Computed values

Calculations on Sr6Y2Al4O15 (#5) with r²SCAN yield a shear modulus of 59 GPa and a Young's modulus of 148 GPa. With r²SCAN, we obtain for FeAl (P4/mmm) a shear modulus of 57 GPa and a Young's modulus of 146 GPa. Experimentally, FeAl (ordered body centered cubic, Pm-3m) has a Young's modulus of 260.4 GPa. Calculations on Rb3Au3As2 (#166) with r2SCAN+rVV10 yield a shear modulus of 10 GPa and a Young's modulus of 27 GPa. Calculations on YPt4Ga6 (#187) with r²SCAN yield a shear modulus of 36 GPa and a Young's modulus of 100 GPa. Calculations on TiGaAl2 (#139) with r²SCAN yield a shear modulus of 92 GPa and a Young's modulus of 218 GPa. With r²SCAN, we obtain for ordered HgGeAs0.5P1.5 (#5) a shear modulus of 38 GPa and a Young's modulus of 96 GPa. Calculations on CaCdSe2 (Pmn21) with r2SCAN+rVV10 yield a shear modulus of 7 GPa and a Young's modulus of 20 GPa. With r2SCAN+U, we obtain for Sr4MnTi3O12 (R-3m) a shear modulus of 119 GPa and a Young's modulus of 294 GPa. Calculations on LiNi4Zn8 (#139) with r²SCAN yield a shear modulus of 52 GPa and a Young's modulus of 134 GPa. With r2SCAN+rVV10, we obtain for antiperovskite Mg3SbN a shear modulus of 70 GPa and a Young's modulus of 166 GPa. Calculations on Zr2S3 (#12) with r²SCAN yield a shear modulus of 50 GPa and a Young's modulus of 125 GPa. With r²SCAN, we obtain for HfCoGa (#189) a shear modulus of 80 GPa and a Young's modulus of 204 GPa. With r2SCAN+U, we obtain for Na2LiTiF6 (#14) a shear modulus of 25 GPa and a Young's modulus of 65 GPa. Calculations on Nb2SiC (#194) with r²SCAN yield a shear modulus of 117 GPa and a Young's modulus of 298 GPa. Calculations on Na3MgTl4 (#139) with r²SCAN yield a shear modulus of 9 GPa and a Young's modulus of 25 GPa. Calculations on HfS2I2 (#12) with r2SCAN+D4 yield a shear modulus of 10 GPa and a Young's modulus of 24 GPa.